Calculations on the (10-10) surface of ZrRe2 [P63/mmc] (13.7 Å film) with DFT-PBE yield a DOS near E_F (about ±0.2 eV) of 0.849 states/eV per atom.

Calculations on a two-dimensional crystal of WNbS4 [Cm] (1 layer) with rev-vdW-DF2 yield a DOS near E_F (about ±0.2 eV) of 0.463 states/eV per atom.

With DFT-PBE, we obtain for the (010) surface of TiPdSi2 [P21/m] (7.1 Å film) a DOS near E_F (about ±0.2 eV) of 0.627 states/eV per atom.

With PW91, we obtain for the (0001) surface of hcp Pd [P63/mmc] (11.4 Å film) a DOS near E_F (about ±0.2 eV) of 2.418 states/eV per atom.

With DFT (r2SCAN), we obtain for the (100) surface of Ca2CuO2Cl2 [I4/mmm] (7.7 Å film) a DOS near E_F (about ±0.2 eV) of 0.258 states/eV per atom.

With DFT-PBE, we obtain for AlNiMn(11-20) [P63/mmc] (6.2 Å film) a DOS near E_F (about ±0.2 eV) of 0.933 states/eV per atom, a spin polarisation near the Fermi level of -47.28 % and a highest spin magnetic moment among all atomic sites of 3.319 μB.

With DFT-PBE, we obtain for Ta2Co [I4/mcm] a DOS near E_F (about ±0.2 eV) of 0.867 states/eV per atom.

Calculations on a (010)-oriented slab of Ta2AsP (about 8 Å thick ({100} on the underlying tetragonal axes), with Bi for the outermost As) with r2SCAN+SOC yield a DOS near E_F (about ±0.2 eV) of 0.389 states/eV per atom.

Calculations on TaVC2 [P4/mmm] with DFT-PBEsol yield a DOS near E_F (about ±0.2 eV) of 0.503 states/eV per atom and a ⟨v_F⟩ of 5.237 10⁵ m/s.

Calculations on rock-salt indium nitride(110) (8.2 Å film) with DFT-PBEsol yield a DOS near E_F (about ±0.2 eV) of 0.237 states/eV per atom.

Calculations on Al2GaN2As [I-4m2] with DFT (LDA) yield a DOS near E_F (about ±0.2 eV) of 0.147 states/eV per atom.

Calculations on the (010) surface of TiSi [Cmmm] (4.2 Å film) with DFT-PBE yield a DOS near E_F (about ±0.2 eV) of 0.561 states/eV per atom.

With DFT-PBE, we obtain for a (0001)-oriented slab of tantalum disilicide (about 9 Å thick, with Nb for the outermost Ta) a DOS near E_F (about ±0.2 eV) of 0.715 states/eV per atom.

Calculations on fcc copper(001) (7.1 Å film) with DFT-PBE yield a DOS near E_F (about ±0.2 eV) of 0.321 states/eV per atom.

Calculations on the (11-20) surface of Sn2GePb [P3m1] (9.0 Å film) with DFT-PBEsol (remark: doubtful) yield a DOS near E_F (about ±0.2 eV) of 0.321 states/eV per atom.

With DFT (r2SCAN), we obtain for fcc silver(001) (6.1 Å film) a DOS near E_F (about ±0.2 eV) of 0.345 states/eV per atom.

Calculations on the (010) surface of TaWN2 [Pmc21] (17.5 Å film) with DFT-PBE yield a DOS near E_F (about ±0.2 eV) of 0.419 states/eV per atom.

With DFT-PBE, we obtain for Al5GaAs6(100) [C2/m] (13.4 Å film) (remark: doubtful) a DOS near E_F (about ±0.2 eV) of 0.262 states/eV per atom.

Calculations on TiHfN2(110) [P4/mmm] (8.7 Å film) with DFT-PBEsol yield a DOS near E_F (about ±0.2 eV) of 0.443 states/eV per atom.

With RPBE, we obtain for rock-salt scandium antimonide a DOS near E_F (about ±0.2 eV) of 0.179 states/eV per atom and a ⟨v_F⟩ of 6.668 10⁵ m/s.

Calculations on Si5C(11-20) [P3m1] (5.4 Å film) with DFT-PBEsol yield a DOS near E_F (about ±0.2 eV) of 0.271 states/eV per atom.

With DFT-PBE, we obtain for Al5Co2Rh3(100) [C2/m] (12.0 Å film) a DOS near E_F (about ±0.2 eV) of 0.453 states/eV per atom.

With DFT-PBE, we obtain for SrLaPd4As4 [C2/m] a DOS near E_F (about ±0.2 eV) of 0.373 states/eV per atom.

With DFT (LDA), we obtain for silver(II,III) oxide(010) [P21/c] (4.6 Å film) a DOS near E_F (about ±0.2 eV) of 0.924 states/eV per atom.

With DFT-PBE, we obtain for CuCo [P-6m2] a DOS near E_F (about ±0.2 eV) of 0.981 states/eV per atom, a ⟨v_F⟩ of 3.257 10⁵ m/s, a spin polarisation near the Fermi level of -65.09 % and a highest spin magnetic moment among all atomic sites of 1.609 μB.

Calculations on L12 AuCu3(111) (4.3 Å film) with optB86b-vdW (remark: doubtful: the k-mesh, or the interpolation on it, may be too coarse) yield a DOS near E_F (about ±0.2 eV) of 0.315 states/eV per atom.

With DFT-PBE, we obtain for Sn2CuPt [P-3m1] a DOS near E_F (about ±0.2 eV) of 0.349 states/eV per atom and a ⟨v_F⟩ of 9.758 10⁵ m/s.

With rev-vdW-DF2, we obtain for a two-dimensional crystal of ferrous chloride [R-3m] (2 layers) a DOS near E_F (about ±0.2 eV) of 0.802 states/eV per atom, a spin polarisation near the Fermi level of -100 % and a highest spin magnetic moment among all atomic sites of 3.498 μB.

With DFT (LDA), we obtain for a two-dimensional crystal of 3R-niobium diselenide (1 layer) a DOS near E_F (about ±0.2 eV) of 0.868 states/eV per atom.

Calculations on NbTiO4(100) [I-4m2] (7.9 Å film) with WC (remark: doubtful) yield a DOS near E_F (about ±0.2 eV) of 0.293 states/eV per atom.

Calculations on a two-dimensional crystal of SnHfSe4 [P2/m] (1 layer) with PBE+D3(BJ) yield a DOS near E_F (about ±0.2 eV) of 0.197 states/eV per atom.

With DFT-PBE, we obtain for europium monoxide [Fm-3m] (remark: doubtful) a DOS near E_F (about ±0.2 eV) of 0.722 states/eV per atom and a spin polarisation near the Fermi level of 83.64 %.